Within SCAN+rVV10, Sc12In3Sn in P4/mmm (remark: doubtful: the average over energy may be far from the value at the Fermi level itself, and can even change the other way) is found to have an electronic density of states near the Fermi level (within about 0.4 eV) of 1.466 states/eV per atom.